First-principles data

crystal	space group	system	functional	perpendicular strain ε⊥ along the (0001) normal [%]
Hf2Ti2NbN5	R-3m	+2.4% (0001) biaxial strain	DFT (r2SCAN)	-1.851